Simulation summary

Calculations on a freestanding sheet of 2H-tungsten(IV) telluride (1 layer) with LDA yield an ionization energy of 4.95 eV.

With PBEsol, we obtain for Zn4SSeTe2 (P-4m2) a calculated energy gap of 0.91 eV.